[DFT (r2SCAN)] ZnFe4S5 (space group P4/n): largest atomic moment = 3.17 μB, magnetisation = 0.00 T, lead of parallel spins over the best other order = -178.4 meV per magnetic atom
[DFT (r2SCAN)] orthorhombic LaHfCo6B4 (space group Pmmm, no. 47) (remark: the magnetic order is undecided): largest atomic moment = 0.64 μB, magnetisation = 0.01 T, size of the spin polarisation at Fermi level = 22 %